## PbPt5Si (P4/mmm)
DFT-r2SCAN results
ωp: 2.91 eV
√⟨v_F²⟩: 5.77 ×10⁵ m/s
ρ0λ product: 35.4 ×10⁻¹⁶ Ω m²
smallest principal plasma frequency: 2.71 eV
largest principal plasma frequency: 3.28 eV
product of bulk resistivity and mean free path (ρ0λ) along the optimal axis: 28.0 ×10⁻¹⁶ Ω m²

## Pa2Tl3LiSe6 (C2/m)
r2SCAN+rVV10 shifted to the HSE06 gap results
n (λ = 589 nm, E nearly ⊥ ab): 2.67
refractive index n at 10° from [010] (λ = 589 nm): 2.70
principal refractive index at 589 nm (4° from a): 2.81